compound; system; functional; remark; number of unpaired electrons in the +1 charge state; number of unpaired electrons in the 0 charge state
huanzalaite (MgO4W); F_O, Wyckoff position 4g (0.28, 0.39, 0.06); r²SCAN with HSE06 band edges; further charges may be stable; 0.00; 1